- amorphous SiBCN with 8 at.% H (Si₂₈B₂₄N₅₄C₈H₁₀ model), reaction B-N + CH3OH → B-OCH3 + H-N of one molecule with one B-N bond, breaking one 1.47 Å bond picked to give a low-energy product, where the target B has 3 bonds to N and the outgoing N has 3 to B, the breaking one meeting the others at 96° and 118°: rev-vdW-DF2 on r2SCAN+rVV10 geometries (remark: the same calculation in r2SCAN+rVV10 missed its lab check on reaction energies; the glass is a bond-switching model; this glass's gap and easiest reactions may be those of defects; the molecule splits at another bond first; the attacked bond doesn't fully break) ΔEr with respect to the isolated gas molecule and the empty glass host (exothermic if < 0) -2.42 eV
- the reaction CHC(O)CCHO* → CHCC(CH)O* + O* on Ir(100): optB88-vdW//rev-vdW-DF2 (remark: not checked against measurements) surface reaction energy ΔE, each adsorbate in its own cell 0.19 eV
- Rh(acac)2* → Rh(acac)* + acac* on Rh(100), acac: acetylacetonate: r2SCAN+rVV10//rev-vdW-DF2 (remark: this method puts whole depositions too far uphill) surface reaction energy ΔE, each adsorbate in its own cell -0.10 eV
- reaction Ti(cyclo[CCHCHCHCH])(CH3)2(Cp)* → Ti(CH3)2(Cp)* + cyclo[CCHCHCHCH]* on Si/Ti-terminated C54-TiSi2(131) (axes a < b < c): optB88-vdW//rev-vdW-DF2 (remark: this method puts whole depositions too far uphill; an adsorbate's ring lies on the surface, and has nearly left its metal) surface reaction energy ΔE, each adsorbate in its own cell -1.93 eV
- reaction HfCpCl2* → HfCpCl* + Cl* on Hf/N-terminated HfN(100): RPBE//rev-vdW-DF2 (remark: this method puts whole depositions too far uphill) surface reaction energy ΔE, each adsorbate in its own cell -0.15 eV
- Si₄₀C₄₄H₆₀ model of a-SiC:H at 42 at% H, reaction Si-Si + HBr → Si-Br + H-Si of one molecule with one Si-Si bond, at a single typical bond 2.31 Å long, where the attacked atom has 1 Si–H, 2 Si–C and 1 Si–Si bonds and the leaving atom has 2 Si–C and 2 Si–Si, its back-bonds at 103°, 113° and 114° to the reacting bond: PBE0-D3(BJ) on r2SCAN+rVV10 geometries (remark: the same calculation in r2SCAN+rVV10 missed its lab check on reaction energies; the glass is a bond-switching model) ΔEr with respect to the isolated gas molecule and the empty glass host (exothermic if < 0) 0.60 eV
- elementary step AlHCl₂* + * → AlCl₂* + H* on Co(0001): r2SCAN+rVV10//rev-vdW-DF2 (remark: this method puts whole depositions too far uphill; a bond is so stretched that an adsorbate may be little more than its pieces) surface reaction energy ΔE, each adsorbate in its own cell -0.53 eV
- (111)-oriented germanium in which every top surface atom carries one H atom, etch step (*Ge)SiH2(OH) → *GeH + SiH(OH)(g) (SiH(OH) leaving), cell area 1.25 nm²: r2SCAN+rVV10 (remark: this method missed its lab check on desorption) reaction energy to separated products 2.55 eV
- the reaction Si2H6* + F* → SiH3SiH2* + HF* on Si-terminated TaSi2(10-12) precovered with 15.7 F per nm², 1.53 nm² cell: optB88-vdW//rev-vdW-DF2 (remark: not checked against measurements; the surface itself rearranges; the layer rearranges into a lower form than its reference; it may split as it lands; the layer rearranges into a higher form than its reference, and a lower one may exist; an adsorbed state may be short-lived; the layer has a lower arrangement that the search missed; the search may have missed a lower arrangement of the layer; may include a further rebuilding of the surface) surface reaction energy ΔE, each adsorbate in its own cell 1.48 eV
- amorphous SnO2, reaction Sn-O + HBr → Sn-Br + H-O of one molecule with one Sn-O bond, lowest found in a search over such bonds: rev-vdW-DF2 on r2SCAN+rVV10 geometries (remark: the same calculation in r2SCAN+rVV10 missed its lab check on reaction energies; a learned potential made the glass; the search is unsure in glasses with a metal; includes a lasting rearrangement of the glass) ΔEr with respect to the isolated gas molecule and the empty glass host (exothermic if < 0) 0.18 eV
- SiHBr₃(ads) → SiBr₃(ads) + H(ads) on tetragonal MoSi₂(110) (Mo/Si termination): r2SCAN+rVV10//rev-vdW-DF2 (remark: not checked against measurements) surface reaction energy ΔE, each adsorbate in its own cell 0.04 eV
- non-crystalline HfO₂ with 6.7 F atoms per square nanometre, etch step *HfF5 + *O + HF(g) + H2O(g) → *HfF5-F + *O-H + H2O(g) (HF splitting its H-F bond over HfF5 and O, with H2O as the proton's relay), at a site where one Hf atom starts bonded to F at 1.89, F at 2.06, F at 2.09, F at 2.15, F at 2.16, O at 1.96 Å, 1.19 nm² cell: rev-vdW-DF2//r2SCAN+rVV10 (remark: not checked against measurements; an adsorbed atom ends beneath the surface; one patch of a glass that a learned potential made; one site of one small amorphous model; the surface is metastable, as it has a lower form) overall reaction energy at the most favorable site found, separated reactants to separated products -0.67 eV
- HCHO(ads) → CH₂(ads) + O(ads) on Ru(0001) with 2.9 nm⁻² of preadsorbed trimethylenemethane, 1.02 nm² cell, tmm: trimethylenemethane: RPBE//rev-vdW-DF2 (remark: not checked against measurements) surface reaction energy ΔE, each adsorbate in its own cell -0.77 eV
- the reaction CH2CH2NCH2* → CH2CHNCH2* + H* on Al-terminated Ni2Al3(10-11): r2SCAN+rVV10//rev-vdW-DF2 (remark: not checked against measurements) surface reaction energy ΔE, each adsorbate in its own cell -0.30 eV
- the reaction ZrI4* + H* → ZrI3* + HI* on Al-terminated D023-ZrAl3(110): RPBE//rev-vdW-DF2 (remark: this method puts whole depositions too far uphill) surface reaction energy ΔE, each adsorbate in its own cell 1.67 eV
- dissociation of adsorbed AlH(CH₃)₂ into adsorbed AlH(CH₃) and CH₃ on mixed Al/Ir-terminated IrAl(110) precovered with 3.9 aluminum atoms per nm², supercell area of 1.02 nm²: r2SCAN+rVV10//rev-vdW-DF2 (remark: this method puts whole depositions too far uphill; it may split as it lands; an adsorbed state may be short-lived) surface reaction energy ΔE, each adsorbate in its own cell -1.37 eV